r2SCAN meta-GGA gives PdCr$_2$Te$_4$ (space group C2/m) (lattice fixed to that of PdTi$_2$Te$_4$) a density of states within about 0.2 eV of the Fermi level of 0.466 states/eV per atom, a spin polarisation near the Fermi level of 6.85 % and a largest spin moment on one atom of 3.316 μB. r2SCAN meta-GGA gives Ti$_3$Ta$_2$NbGe$_4$ (space group Amm2) a density of states within about 0.2 eV of the Fermi level of 0.335 states/eV per atom. r²SCAN-L predicts that La$_2$HfRh$_4$Ge$_3$ (space group P$\bar{4}$m2) ((100) plane strained biaxially by -1%) has a density of states within about 0.2 eV of the Fermi level of 0.518 states/eV per atom. HLE17 predicts that Ca$_2$WInO$_6$ (space group Fm$\bar{3}$m) (lattice fixed to that of Ba$_2$WInO$_6$) (remark: doubtful: the average over energy may be far from the value at the Fermi level itself, and can even change the other way) has a density of states within about 0.2 eV of the Fermi level of 0.854 states/eV per atom. r2SCAN meta-GGA gives Eu$_3$HgSTe$_3$ (space group R3m) ((11$\bar{2}$0) plane strained biaxially by +1%) a density of states within about 0.2 eV of the Fermi level of 1.718 states/eV per atom, a spin polarisation near the Fermi level of 96.86 %, a largest spin moment on one atom of 6.882 μB, an energy relative to the unstrained cell of 0.829 meV/atom and a mean in-plane stress, positive in tension of 0.468 GPa. HSE06 hybrid DFT predicts that AuCu3-type uranium trialuminide (uniaxial [001] strain of +2.25%) (remark: not the ground state) has a density of states within about 0.2 eV of the Fermi level of 0.385 states/eV per atom, a spin polarisation near the Fermi level of 0.79 %, a largest spin moment on one atom of 2.390 μB, an energy relative to the unstrained cell of 4.763 meV/atom and a uniaxial stress, positive in tension of 3.350 GPa. HSE06 hybrid DFT gives MoCoGaC (space group P$\bar{3}$m1) a density of states within about 0.2 eV of the Fermi level of 0.294 states/eV per atom. OFR2 predicts that BaMg$_2$Ge$_2$ (space group I4/mmm) has a density of states within about 0.2 eV of the Fermi level of 0.291 states/eV per atom. HSE12s+SOC predicts that PdNiPtSi2 (space group Pmc21) has a density of states within about 0.2 eV of the Fermi level of 0.108 states/eV per atom. SOGGA gives HfAlGe (space group Cmcm) ((001) biaxial strain, ε$_∥$ = +1.5%, ε$_⊥$ = 0) a density of states within about 0.2 eV of the Fermi level of 0.429 states/eV per atom, an energy relative to the unstrained cell of 5.614 meV/atom and a mean in-plane stress, positive in tension of 3.568 GPa. GGA-PBEsol gives Mn2Co4SiGe (space group P4/mmm) (+2% biaxial strain in the (001) plane, other dimensions held) a density of states within about 0.2 eV of the Fermi level of 0.320 states/eV per atom, a spin polarisation near the Fermi level of 98.18 %, a largest spin moment on one atom of 3.088 μB, an energy relative to the unstrained cell of 13.09 meV/atom and a mean in-plane stress, positive in tension of 9.217 GPa. optPBE-vdW gives TiPdGeSi (space group Pmn2$_1$) a density of states within about 0.2 eV of the Fermi level of 0.365 states/eV per atom. r2SCAN meta-GGA predicts that NbMoCr$_2$N$_2$ (space group P4mm) has a density of states within about 0.2 eV of the Fermi level of 0.386 states/eV per atom. optB88-vdW gives CuZnInO3 (space group P3m1) a density of states within about 0.2 eV of the Fermi level of 0.756 states/eV per atom. BEEF-vdW gives Nb6FeRh (space group Pm-3) a density of states within about 0.2 eV of the Fermi level of 0.776 states/eV per atom, a shear modulus (Hill average) of 81.71 GPa, a Young's modulus (Hill average) of 215.2 GPa, an elastic constant C11 of 375.4 GPa, an elastic constant C12 of 106.4 GPa and an elastic constant C44 of 57.85 GPa. GGA-PBEsol predicts that PuPt (space group Cmcm) has a density of states within about 0.2 eV of the Fermi level of 3.707 states/eV per atom, a mean Fermi velocity of 0.974 10⁵ m/s, a spin polarisation near the Fermi level of 87.36 % and a largest spin moment on one atom of 4.809 μB.